At the RPBE on r2SCAN geometries level, Nb-site Fe at the energy barrier top for 1/2[1-11] shear on (110) in Nb (Im-3m, cubic) (remark: not checked against measurements; this method finds another magnetic state) shows an E_seg at the site nearest the fault plane, negative for binding of 0.056 eV.
At the r²SCAN level, interstitial O at the coherent twin boundary on (10-11) in Ru (P63/mmc) (remark: not checked against measurements) shows a segregation energy for the most stable site in the planar fault, with negative values meaning binding of -0.812 eV.
According to BEEF-vdW on rescaled rev-vdW-DF2 geometries, Sc in place of one Ni atom 0.3 Å below the Ni/Si-terminated NiSi(111) surface (axes b < a < c, Sc relaxes off the site) (remark: the same calculation in rev-vdW-DF2 missed its lab check on pure metals; a host atom moved far off its site; reference state: metastable, as a structure with a displaced host atom lies lower) has a segregation energy ΔE_seg referenced to a like site 4.0 Å beneath the surface (negative values favour this site) of -1.97 eV.
According to PBEsol on r2SCAN geometries, interstitial Li at the intrinsic stacking fault on (111) in ZnSe (F-43m) (charge +1) (remark: not checked against measurements) has a minimum segregation energy over sites in the planar fault, for the side of the polar fault on which the defect has the lower energy, negative if bound to the fault of -0.040 eV and a segregation energy (on the site near the fault that is lowest in r2SCAN, but not in this method, negative if bound, from the side of the polar fault on which the guest's energy is lower) of 0.005 eV.
At the BEEF-vdW on rescaled rev-vdW-DF2 geometries level, Sc in place of one Si atom 0.4 Å below the Sc-terminated ScSi(010) surface (axes c < a < b) (remark: the same calculation in rev-vdW-DF2 missed its lab check on pure metals; run without spin, though it may be magnetic; reference state: run without spin, though it may be magnetic) shows a segregation energy ΔE_seg referenced to a like site 5.4 Å beneath the surface (negative values favour this site) of -0.56 eV.
According to PBEsol on r2SCAN geometries, substitutional S on the Pt site at the (111) intrinsic stacking fault in Pt (Fm-3m, cubic) (remark: not checked against measurements; a lower structure may be missing) has an E_seg at the site nearest the fault plane, negative for binding of -0.193 eV.
At the PBEsol on rescaled r2SCAN geometries (VASP) level, Ca on Ag's site at the coherent twin boundary on (111) in Ag (Fm-3m) (remark: not checked against measurements) shows an E_seg at the site nearest the fault plane, negative for binding of -0.019 eV.
According to PBEsol on rescaled r2SCAN geometries (VASP), Mn_In at the (111) CTB in InP (F-43m, cubic) (a rotation twin, charge -1) (remark: not checked against measurements; a relaxation didn't converge; uncertain by about 0.005 eV from the potential step across the fault) has a dopant segregation energy at the site closest to the fault plane, taken from the side of the polar fault with the lower dopant energy, negative values meaning segregation is favored of 0.007 eV and a dopant segregation energy at the most favorable site near the fault, taken from the side of the polar fault with the lower dopant energy, negative values meaning segregation is favored of -0.001 eV.
At the r2SCAN (VASP) level, N_P at the (111) CTB in BP (F-43m, cubic) (a rotation twin, charge 0) (remark: not checked against measurements) shows an E_seg at the site nearest the fault plane, negative for binding of 0.100 eV and a ΔE_seg (most favorable site near the fault, negative = segregation favored) of 0.002 eV.
At the BEEF-vdW on rescaled rev-vdW-DF2 geometries level, the Si-terminated (021) surface of C49-TiSi2 containing one Sb-on-Ti point defect at a depth of 4.2 Å (axes a < c < b) (remark: the same calculation in rev-vdW-DF2 missed its lab check on pure metals; the real surface would probably be partly covered by its own adatoms; reference state: metastable, as a structure with a displaced host atom lies over 1 eV lower) shows a segregation energy ΔE_seg referenced to a like site 4.5 Å beneath the surface (negative values favour this site) of 0.18 eV.
At the r²SCAN level, Ti-site Ni at the energy barrier top for 1/3[-12-10] shear on (10-10) in Ti (P63/mmc, hexagonal) (remark: not checked against measurements; this method probably overstates the magnetism) shows an E_seg at the site nearest the fault plane, negative for binding of -0.055 eV and a ΔE_seg (most favorable site near the fault, negative = segregation favored) of -0.514 eV.
At the PBEsol on r2SCAN geometries level, cobalt on a nickel site at an antiphase domain boundary lying on (110) in NiAl (Pm-3m, cubic) (with a shift of 1/2[1-11], after sliding sideways from the ideal structure) (remark: not checked against measurements; this method finds another magnetic state) shows an E_seg at the site nearest the fault plane, negative for binding of 0.109 eV and an E_seg at the near-fault site favoured by r2SCAN but not by this method, negative for binding of 0.010 eV.